First-principles data

According to PBEsol, the band of the Hf-Cl stretch of Cl bonded to Hf (one mode per cell) at the reacting site after the step O-H* + (O)2HfCl2* → (O)3HfCl* + HCl (earlier: HfCl4 binds at O-H and loses Cl as HCl, then the grafted group loses Cl as HCl to another O-H; one surface proton had also moved) on hydroxylated m-HfO₂(001) surface at a bridging OH coverage of 7.6 nm⁻² (A_cell = 1.1 nm²) (remark: not checked against measurements; the product may have lower forms) has a surface-normal component of the infrared intensity per cell of 16 km/mol.
According to PBEsol, the band of the bend of OH bonded to Si (the higher in wavenumber of 2 such; one mode per cell) at the reacting site before the step Zn-O-H* + Hf(NMe2)4 → Zn-O-Hf(NMe2)3* + HNMe2 (earlier: ZnMe2 binds at O-H and loses Me as CH4, then H2O replaces the grafted group's Me with OH, releasing CH4) on SiO₂(101) (α-cristobalite, 4.9 single silanols/nm²) (A_cell = 1.6 nm²) (remark: not checked against measurements; rough, from few k-points) has an IR intensity per cell summed over both in-plane directions of 55 km/mol.
According to r2SCAN+rVV10, the band of the bend of CH bonded to two C (mixed with the C-O stretch of O bonded to C and Ir; the higher in wavenumber of 2 such; 2 modes per cell) at the reacting site after the step Si-H* + Ir(acac)3 → Si-Ir(acac)2* + Hacac on Si(100)-(2×1), with one H on each dimer atom (1.2 nm² cell) (remark: not checked against measurements; the product may have lower forms) has a surface-normal component of the infrared intensity per cell of 0.2 km/mol.
According to r2SCAN+rVV10, the band of the skeletal bend at N bonded to two C and two Ir (mixed with the antisymmetric Ir-N stretch of N bonded to two C and two Ir; skeletal bend at Ir bonded to 9 Ir and N; the 2nd highest in wavenumber of 3 such; one mode per cell) at the reacting site before the step NMe2* + H* → HNMe2 (earlier: HNMe2 dissociates at a bond to H) on clean Ir(111) (A_cell = 1.0 nm²) (remark: not checked against measurements) has a surface-normal component of the infrared intensity per cell of 0.0 km/mol.
According to rev-vdW-DF2, the band of the antisymmetric deformation of CH3 bonded to N (the lower in wavenumber of 2 such; 2 modes per cell) at the reacting site before the step NMe2* + H* → HNMe2 (earlier: HNMe2 dissociates at a bond to H) on clean Rh(111) (A_cell = 1.0 nm²) (remark: not checked against measurements) has a surface-normal component of the infrared intensity per cell of 0.0 km/mol.
According to PBEsol, the band of the skeletal bend at N bonded to two C and two Ru (mixed with the rock of CH3 bonded to N; the higher in wavenumber of 2 such; one mode per cell) at the reacting site after the step Ta(NMe2)5 → Ta(NMe2)4* + NMe2* on clean Ru(0001) (A_cell = 1.0 nm²) (remark: not checked against measurements; another conformer than in r2SCAN+rVV10; the product may have lower forms) has a surface-normal component of the infrared intensity per cell of 2.2 km/mol.
At the rev-vdW-DF2 level, the band of the symmetric Co-Cl stretch of Cl bonded to three Co (mixed with the motion of the slab's own bonds; Mo-Cl stretch of Cl bonded to two Co and Mo; one mode per cell) at the reacting site after the step MoCl5 → MoCl4* + Cl* on clean Co(0001) (A_cell = 0.8 nm²) (remark: not checked against measurements; the product may have lower forms) shows a surface-normal component of the infrared intensity per cell of 1.1 km/mol.
At the PBEsol level, the band of the La-O stretch of O bonded to Hf and three La (mixed with the La-O stretch of OH bonded to three La; the lower in wavenumber of 2 such; one mode per cell) at the reacting site after the step O-H* + O-HfCl3* → (O)2HfCl2* + HCl (earlier: HfCl4 binds at O-H and loses Cl as HCl) on hydroxylated h-La₂O₃(0001) slab carrying 10.0 OH groups per nm² (A_cell = 1.2 nm²) (remark: not checked against measurements; one of several forms of this termination; the product may have lower forms; less sure, as it couples to atoms that were held) shows a surface-normal component of the infrared intensity per cell of 0.4 km/mol.
At the PBEsol level, the band of the Ga-F stretch of F bonded to Ga and W (mixed with the W-O stretch of OH bonded to Ga and W; one mode per cell) at the reacting site before the step O-WF5* + H2O → O-WF4(OH)* + HF (earlier: WF6 binds at O-H and loses F as HF) on amorphous InGaZnO₄ with a surface OH density of 6.9 nm⁻² (A_cell = 1.2 nm²) (remark: not checked against measurements; one small patch, and a learned potential made the glass) shows a surface-normal component of the infrared intensity per cell of 1.0 km/mol.
According to rev-vdW-DF2, the band of the Ge-H stretch of GeH bonded to three Ge (one mode per cell) beside the reacting site before the step AsH3(g) → AsH2* + H* (at two bonded surface atoms (bare Ge and bare Ge)) on H-terminated Ge(110) (apart from the reaction site) (A_cell = 1.4 nm²) (remark: not checked against measurements) has a surface-normal component of the infrared intensity per cell of 15 km/mol.
According to r2SCAN+rVV10, the band of the rock of CH3 bonded to C (mixed with the skeletal bend at CH bonded to two C and N; skeletal bend at N bonded to two C and two Mo; the 6th highest in wavenumber of 8 such; one mode per cell) at the reacting site after the step SiH3(NiPr2) → SiH3* + NiPr2* on clean Mo(110) (A_cell = 1.1 nm²) (remark: not checked against measurements; the product may have lower forms) has a surface-normal component of the infrared intensity per cell of 0.0 km/mol.
At the PBEsol level, the band of the wag of SH2 bonded to Zn (mixed with the rock of SH2 bonded to Zn; the lower in wavenumber of 2 such; one mode per cell) at the reacting site after the step S-H* + SiMe3(NMe2) → S-SiMe3* + HNMe2 on zinc-blende ZnS(110) with 1 ML of H₂S (one per surface Zn), one-third dissociated into SH and H (A_cell = 1.2 nm²) (remark: not checked against measurements; the product may have lower forms; rough, from few k-points) shows an IR intensity per cell summed over both in-plane directions of 11 km/mol.
At the rev-vdW-DF2 level, the band of the antisymmetric N-H stretch of weakly hydrogen-bonded NH2 bonded to Hf and Si (one mode per cell) at the reacting site before the step N-H* + N-HfCl3* → (N)2HfCl2* + HCl (earlier: HfCl4 binds at N-H and loses Cl as HCl) on (0001) surface of β-Si₃N₄ bearing 6.0 NH₂ and 6.0 NH per square nanometer (A_cell = 1.5 nm²) (remark: not checked against measurements) shows a surface-normal component of the infrared intensity per cell of 11 km/mol.
According to r2SCAN+rVV10, the band of the N-H stretch of hydrogen-bonded NH2 bonded to Al (one mode per cell) at the reacting site before the step N-H* + N-Hf(NH2)3* → (N)2Hf(NH2)2* + NH3 (earlier: HfCl4 binds at N-H and loses Cl as HCl, then NH3 replaces the grafted group's Cl with NH2, releasing HCl (three times)) on AlN(10-10), with one NH2 on each top Al and one H on each top N (0.9 nm² cell) (remark: not checked against measurements) has a surface-normal component of the infrared intensity per cell of 0.5 km/mol.
According to PBEsol, the band of the umbrella of CH3 bonded to Si (3 modes per cell) at the reacting site after the step O-H* + SiMe3(NMe2) → O-SiMe3* + HNMe2 on bixbyite Y₂O₃(111) hydroxylated to 3.1 bridging OH groups per nm² (A_cell = 1.9 nm²) (remark: not checked against measurements; the product may have lower forms) has a surface-normal component of the infrared intensity per cell of 25 km/mol.
At the r2SCAN+rVV10 level, the band of the symmetric N-C stretch of CH3 bonded to N (one mode per cell) at the reacting site after the step SiMe3* → SiMe2* + Me* (earlier: SiMe3(NMe2) dissociates at its bond to NMe2) on clean Al(111) (A_cell = 1.1 nm²) (remark: not checked against measurements; the product may have lower forms) shows a surface-normal component of the infrared intensity per cell of 14 km/mol.